Calculated properties

With RPBE on rescaled PBEsol geometries, we obtain for TiN(331) surface in #225 (stepped surface vicinal to Ti-ended (111), unreconstructed, PBEsol ground-state edge termination at mid-range μ, 3-fold coordinated Ti as least-coordinated atom, 0.67 more N atoms per period than bulk and terraces) (remark: not checked against measurements) an E$_{surf}$ (chemical potentials midway between the pure elements' limits) of 2.5 J m-2.
Experiment gives Co (phase not stated) a mean surface energy of 2.282 J/m² (high temperature, printed temperature unit doubtful). Calculations on the (30-34) surface of Co in P63/mmc (unreconstructed, terrace ending in a close pair of planes, vicinal to (10-11), second lowest-energy edge termination in PBEsol, whose least coordinated atom is Co with 7 neighbours) with DFT (PBEsol) (remark: not checked against measurements) yield an E$_{surf}$ of 3.0 J m-2.
With one-shot HSE06 on r²SCAN+rVV10 orbitals and geometries, we obtain for a free-standing (011) film of 7 cation layers cut from non-polar orthorhombic (Pbcn) ZrO2 (indexed on a 5.0 × 5.6 × 5.2 Å cell, bare) (remark: not checked against measurements; the Pbcn crystal isn't quite a minimum; it may have no barrier to the lower form; only metastable) an E$_{surf}$ (mean of both faces) of 1.6 J m-2.
Calculations on a substrate-free SnO$_2$ film (tetragonal rutile, P42/mnm) with (110) orientation and 4 layers of cations (2×1 lateral supercell (A = 43 Å²), top and bottom surfaces each carrying 2 HF) with LDA on r²SCAN+rVV10 geometries (remark: not checked against measurements) yield an E$_{surf}$ (mean of both faces, relative to the crystal and free HF at 0 K) of -0.3 J m-2, an E − E(bulk P42/mnm rutile + free HF) at 0 K of -105.8 meV per cation and an E$_{ads}$ per HF on the clean slab (negative if exothermic) of -2.229 eV.